Calculated properties

Q: What does r2SCAN+rVV10 give for the point defect S_i^{0} in Rb2As2SSe3 (space group #1) (32-atom simulation cell, with respect to the elemental phases)?
A: The formation energy is 0.28 eV.